According to r2SCAN meta-GGA, an In atom (bonded to 6 O; 3.07 Å from the defect) at an O vacancy with one H 4.4 Å away (charge -1; as H on metal; the missing O was bonded to 2 In and 2 Zn; the metals nearest to the vacant site are In at 1.8 Å, In at 2.0 Å, Zn at 2.2 Å, Zn at 3.2 Å and In at 3.5 Å) in a-InZnO (In:Zn = 2:1) (remark: such values missed their lab check, which had only other elements; a learned potential made the glass; the structure isn't a minimum in HSE06; it may ionize in a larger cell; metals trap two of the electrons, and in HSE06 such forms are almost never as stable as charge +1) has a quadrupole coupling C_Q of ¹¹⁵In of 112 MHz and a field-gradient asymmetry η of 0.20.
According to r2SCAN with a full core hole, an O atom (of a hydroxyl; neighbours Ga at 1.94 Å (which has 5 O), In at 2.31 Å (6 O); H at 0.968 Å; 0.97 Å from the defect) at interstitial H (charge +1; as a hydroxyl; nearest metals Ga at 2.4 Å, Ga at 2.6 Å, In at 2.8 Å, In at 3.1 Å and Zn at 3.3 Å) in amorphous InGaZnO4 of low density (5.24 g/cm³) (1 eV broadening, energy scale calibrated to ZnO's measured peak) (remark: such values missed their lab check; a learned potential made the glass; includes a lasting rearrangement of the glass) has an onset of the O K-edge absorption (where the cross-section reaches 0.25 Mb) of 533.41 eV, a centroid of the O K-edge absorption (over 528 to 548 eV) of 539.25 eV, a peak energy of the O K-edge absorption (1st of 4 peaks) of 535.1 eV, a peak energy of the O K-edge absorption (2nd of 4 peaks) of 537.6 eV, a peak energy of the O K-edge absorption (3rd of 4 peaks) of 540.4 eV and a peak energy of the O K-edge absorption (4th of 4 peaks) of 545.5 eV.
At the PBE0-D3(BJ) on r2SCAN+rVV10 geometries level, the reaction Ge-O + HBr → Ge-Br + H-O of one molecule with one Ge-O bond in amorphous-phase GeO₂ (at one 1.74 Å bond picked as typical, with the attacked Ge bonded to 4 O, and the leaving O to 2 Ge at an angle of 127° to the bond) (remark: not checked against measurements; a learned potential made the glass) shows an energy of the molecule beside the bond before it reacts (relative to the free gas and the empty glass) of -0.47 eV.
According to binary-encounter-Bethe (BEB) theory on G0W0 levels//ωB97X-D3(BJ), gaseous (CH2SiH2)2 (name: 1,3-disilacyclobutane) (remark: not checked against measurements) has an electron energy at the peak of the ionization cross section of 64 eV.